First-principles data

Calculations on manganese disilicide (MnSi<sub>2</sub>) (P4/mmm) with GGA-PBEsol yield a formation energy per atom of -0.4 eV/atom.
Calculations on MgC2 (P42/mnm) (+1% biaxial strain in the (001) plane) with HSE yield a computed electronic band gap of 3.8 eV.